Calculated properties

Mg<sub>2</sub>Hg<sub>3</sub>SeTe<sub>4</sub> in No. 160 by MACE-MPA-0 (machine-learned potential) → minimum optical phonon frequency ω<sub>min</sub> at the Γ point (imaginary modes negative) 16.90 1/cm
Mg<sub>2</sub>ZnS<sub>2</sub>Se in No. 36 by r²SCAN+D4 → directionally averaged hole effective mass (harmonic mean) 0.664 mₑ
MgAu<sub>4</sub>Sn in No. 216 by N12 → density of states within about 0.4 eV of the Fermi energy 0.356 states/eV per atom
InGa<sub>3</sub>AlAs<sub>5</sub> in No. 160 by PET-OMAD-S (machine-learned potential) (remark: without LO-TO splitting) → ω<sub>max</sub>(Γ) 358 1/cm
Ti<sub>4</sub>NiGaC<sub>2</sub> in No. 187 by MACE-MPA-0 (machine-learned potential) → ΔE<sub>f</sub> -0.67 eV atom⁻¹
Cu2GeS2Se in Imm2, +1% biaxial strain in the (001) plane, other dimensions held by r²SCAN+D3(BJ)-ATM → density of states within about 0.2 eV of the Fermi energy 0.043 states/eV per atom, strain energy E<sub>s</sub> 2.035 meV/atom, direction-averaged in-plane stress σ<sub>ip</sub> (positive for tension) 1.670 GPa
ScPt<sub>2</sub>Zn in No. 139, [100] axis strained uniaxially by -2.25% by MACE-MPA-0 (machine-learned potential) → minimum optical phonon frequency ω<sub>min</sub> at the Γ point (imaginary modes negative) 89.96 1/cm
InGa<sub>4</sub>As<sub>4</sub>Sb in No. 160 by PET-OMAD-S (machine-learned potential) → C44 25.84 GPa, Voigt-Reuss-Hill Poisson ratio ν<sub>VRH</sub> 0.282, calculated Vickers hardness (empirical relation) 4.296 GPa, longitudinal wave velocity of the polycrystalline aggregate 4.146 km/s, v<sub>t</sub> (polycrystal) 2.285 km/s, θ<sub>D</sub>^el 259.8 K
CuBiS2 in Pnma, -2.4% uniaxial strain along [001], other dimensions held by PBEsol → strain energy E<sub>s</sub> 3.844 meV/atom, uniaxial stress (+ tensile, − compressive) -2.505 GPa
Ta2Si in I4/mcm, +1.2% uniaxial strain along [100] by OFR2 → density of states within about 0.2 eV of the Fermi energy 0.544 states/eV per atom, strain energy E<sub>s</sub> 1.552 meV/atom, uniaxial stress (+ tensile, − compressive) 2.837 GPa
YSc<sub>2</sub>In<sub>3</sub>N<sub>6</sub> in No. 164 by PET-OMat-S (machine-learned potential) (remark: without LO-TO splitting) → ω<sub>max</sub>(Γ) 588 1/cm
zinc(II) oxide in No. 186 by LDA+U → volume 10.2 Å³/atom
La<sub>3</sub>Cd<sub>2</sub>Sn<sub>2</sub> in No. 71 by MACE-MPA-0 (machine-learned potential) → volume 31.1 Å³/atom
Cu<sub>2</sub>Ga<sub>2</sub>SSe<sub>3</sub> in No. 5 by r2SCAN → ΔE<sub>f</sub> -0.61 eV atom⁻¹
Sn<sub>3</sub>CGe<sub>2</sub> in No. 119 by HSE12s → calculated band gap 0.00 eV
IrSnS in No. 14 by PBEsol (remark: doubtful) → ε<sub>∞</sub> (isotropic average) 19.13, static refractive index n(0) averaged over directions 4.373
Ca<sub>2</sub>AuPd in No. 123 by MACE-MPA-0 (machine-learned potential) → C44 24.77 GPa, Voigt-Reuss-Hill Poisson ratio ν<sub>VRH</sub> 0.307, longitudinal wave velocity of the polycrystalline aggregate 3.443 km/s, v<sub>t</sub> (polycrystal) 1.816 km/s, θ<sub>D</sub>^el 212.5 K
CuNiAuIn<sub>2</sub> in No. 8 by PBEsol → a-axis lattice constant 7.522 Å, lattice parameter b 4.339 Å, c-axis lattice parameter 5.236 Å, ρ<sub>calc</sub> 10.66 g/cm³, mean NN distance 2.562 Å, mean separation ⟨d⟩ between gold and its 11 closest neighbors 2.821 Å
Mg4IrPtAl2 in P-6m2 by rev-vdW-DF2 → ΔE<sub>f</sub> -0.62 eV atom⁻¹
BSiPN<sub>4</sub> in No. 146, biaxially strained by +3% in the (10-10) plane by PBEsol+D3 → volume 12.5 Å³/atom
BaSn<sub>2</sub>S<sub>3</sub> in No. 15 by r2SCAN → calculated band gap 1.82 eV
Cs<sub>2</sub>BiOF<sub>5</sub> in No. 107 by SevenNet-l3i5 (machine-learned potential) → G<sub>H</sub> 4.86 GPa, E<sub>Hill</sub> 12.67 GPa, C11 16.98 GPa, C12 8.54 GPa, C13 7.53 GPa, C33 15.80 GPa
BeCd<sub>3</sub>S<sub>4</sub> in No. 121 by N12 (remark: without LO-TO splitting) → ω<sub>max</sub>(Γ) 544 1/cm
Sc5YO9 in P3m1 by TASK → calculated band gap 4.38 eV
Cs<sub>2</sub>Sn<sub>2</sub>BrCl<sub>5</sub> in No. 8 by PBEsol → conduction-band effective mass 0.88 mₑ
BeHgCd2S4 in R3m by r²SCAN+rVV10+SOC → conduction-band effective mass 0.16 mₑ
Cs<sub>2</sub>KZrOBr<sub>5</sub> in No. 107 by r2SCAN → volume 35.4 Å³/atom
CdSn in No. 221 by HSE06 → density of states within about 0.2 eV of the Fermi energy 0.411 states/eV per atom, ⟨v<sub>F</sub>⟩ 14.46 10⁵ m/s
ordered MgS<sub>0.8</sub>Te<sub>0.2</sub> in No. 119, biaxially strained by +2.25% in the (001) plane by LAK → calculated band gap 2.72 eV
In<sub>5</sub>P<sub>2</sub>As<sub>2</sub>Sb in No. 8, +1.6% axial strain along [100] at fixed cross-section by HISS+SOC → calculated minimum vertical band gap 0.659 eV, strain energy E<sub>s</sub> 2.687 meV/atom, uniaxial stress (+ tensile, − compressive) 1.910 GPa
SrGeP2O8 in C2/m, +1% uniaxial strain along [010] by HSE06 → calculated minimum vertical band gap 6.570 eV
NaScBi<sub>2</sub>O<sub>6</sub> in No. 146 by AK13 (remark: doubtful) → ε<sub>∞</sub> (isotropic average) 5.578, static refractive index n(0) averaged over directions 2.362